Simulation summary

[SevenNet-l3i5 (machine-learned potential)] tetragonal CsSeO4 [I4_1/amd]: average volume per atom = 21.6 Å^3/atom
[r2SCAN] monoclinic MgBe3O4 [Cm], (010) surface plane, 7.1 Å film: ionization potential (IP) = 6.10 eV
[PBEsol] rhombohedral Sb, substitutional Pb dopant (PbSb), under -1% of biaxial strain in the (0001) plane, 12.5% Pb: unit-cell parameter a = 4.281 Å, cell length c = 11.30 Å, average bond length at the dopant site (6 nearest neighbors) = 3.107 Å, atomic volume change ΔΩ/Ω0 = 1.139 %
[PW91] FeCoNi2 [Pmmm], (110) surface, 4.0 Å film: density of states N(E) averaged over approximately EF ± 0.2 eV = 1.006 states/eV per atom, near-EF spin polarization = -62.30 %, largest on-site spin moment = 2.905 Bohr magnetons
[HSE06] rhombohedral CdHgTe2 [R3m], (11-20) surface plane, 7.1 Å film: calculated band-gap energy = 1.66 eV
[PBEsol] trigonal HfNbCN [P3m1], S-for-N substitution (SN), 1 in 9: unit-cell parameter a = 3.119 Å, cell length c = 5.456 Å, average bond length at the dopant site (6 nearest neighbors) = 2.395 Å, atomic volume change ΔΩ/Ω0 = 2.536 %
[PBEsol] rhombohedral PdAu [R-3m], (10-10) surface plane, 4.1 Å film: mean NN distance = 2.701 Å, slab thickness between the outermost nuclei = 2.669 Å, shortest interatomic contact = 2.667 Å
[GFN1-xTB (tight binding)] trigonal Si6CGe5 [P3m1], neutral Ge vacancy (VGe) (site 1 of 5), 36-atom cell: density of states N(E) averaged over approximately EF ± 0.4 eV = 0.264 states/eV per atom